DFT results

In₅Ga₃Se₅S₃ (Pm) was studied in r2SCAN+rVV10, where its effective mass of electrons equals 0.16 mₑ.
A 2D sheet of ScFeCl₆ (biaxial strain ε∥ = +2%) was studied in PBEsol (remark: doubtful), where its effective mass of electrons equals 4.24 mₑ.
Within rSCAN, Ta₃SbN₄O₄ (Cm) (remark: doubtful) is found to have an effective mass of electrons of 0.95 mₑ.
Within PBEsol, Sr₃ZrTi₂O₉ (P3̄m1) (sheared by +0.75% between the [112̄0] and [0001] axes) is found to have an effective mass of electrons of 0.58 mₑ.
Within PBE, Ba₂TiSnO₆ (P4/mmm) (uniaxially strained by +4.5% along [110], zero transverse strain) is found to have an effective mass of electrons of 0.28 mₑ.
W4STe7 (Pm) was studied in rev-vdW-DF2, where its effective mass of electrons equals 0.51 mₑ.
Within r2SCAN+rVV10, BaSn3O4 (Cm) is found to have an effective mass of electrons of 0.70 mₑ.
When TiO2 (anatase, I41/amd) at ambient pressure is measured, the electron mass is 1 m_e (single crystal). baddeleyite TiO₂ (at 8 GPa) was studied in PBEsol, where its effective mass of electrons equals 1.44 mₑ.
Pb₂SnI₆ (P3m1) ((0001)-plane biaxial strain: +1.5%) was studied in rev-vdW-DF2, where its effective mass of electrons equals 0.35 mₑ.
In₄GaBN₆ (Cm) was studied in optB88-vdW, where its effective mass of electrons equals 0.09 mₑ.
Within r2SCAN, karrooite (MgTi2O5) (Cmcm) (+2% biaxial strain in the (100) plane) (remark: doubtful) is found to have an effective mass of electrons of 2.01 mₑ.
NaLiIr₂O₄ (P2/m) was studied in PBEsol+U (remark: doubtful), where its effective mass of electrons equals 1.11 mₑ.
Ba₂ZrTiO₆ (Fm3̄m) (uniaxial strain ∥ [111]: -1.5%) was studied in RPBE (remark: doubtful: the result may have an error that comes from the set-up or the analysis), where its effective mass of electrons equals 0.63 mₑ.
Within PBE, Hf₃ZrO₈ (P4̄m2) (uniaxial strain ∥ [100]: +1.5%) (remark: doubtful: the differences between the cells may be largely numerical noise or rounding) is found to have an effective mass of electrons of 1.04 mₑ.
Sc₈InGaN₁₀ (P1̄) was studied in PBE, where its effective mass of electrons equals 0.35 mₑ.
Ba₂ZrPbO₆ (P4/mmm) was studied in PBEsol, where its effective mass of electrons equals 0.30 mₑ.
Sc₃In₃AlN₇ (Cm) ((001)-plane biaxial strain: +3%) was studied in r2SCAN, where its effective mass of electrons equals 0.21 mₑ.
Within PBEsol, Y₂PF₃ (Cmmm) is found to have an effective mass of electrons of 0.91 mₑ.
In₂TeSe (R3m) (-4.5% (0001) biaxial strain, out-of-plane dimension fixed) was studied in PBE+D3(BJ), where its effective mass of electrons equals 0.08 mₑ.
Within LDA, KYInTaO₆ (P4mm) (constrained to the KYBiTaO₆ lattice) is found to have an effective mass of electrons of 0.34 mₑ.
PbZnTe2 (P-4m2) was studied in PBE (remark: doubtful: the gap is so narrow that the bands may be inverted), where its effective mass of electrons equals 0.23 mₑ.
Within PBE, BaSrZr₂O₆ (Amm2) is found to have an effective mass of electrons of 0.53 mₑ.
Within r2SCAN, Cs2SnBrClI4 (I4mm) is found to have an effective mass of electrons of 0.34 mₑ.
RbGaO2 (Fd-3m) was studied in PBEsol, where its effective mass of electrons equals 0.31 mₑ.
CsSnClI₂ (Pmmm) (uniaxially strained by -1.5% along [010], zero transverse strain) was studied in PBE+D3(BJ), where its effective mass of electrons equals 0.84 mₑ.
Al₂PAs (R3m) was studied in PBEsol, where its effective mass of electrons equals 0.31 mₑ.
Within GLLB-SC, SiMoN₂H₄ (Amm2) is found to have an effective mass of electrons of 1.80 mₑ.
Within r2SCAN, B₄N₃P (Pmm2) is found to have an effective mass of electrons of 0.61 mₑ.
MgCd₃Zn₂O₆ (Cm) was studied in PBE+D3(BJ), where its effective mass of electrons equals 0.11 mₑ.
MgSiNSb (P3m1) was studied in RPBE (remark: doubtful: the gap is so narrow that the bands may be inverted), where its effective mass of electrons equals 0.28 mₑ.
Within PBEsol, a 2D sheet of GaTe (biaxial strain ε∥ = +0.5%) is found to have an effective mass of electrons of 0.28 mₑ.
Ga₂B₂N₃As (Pmm2) (at 2 GPa) was studied in LDA, where its effective mass of electrons equals 0.45 mₑ.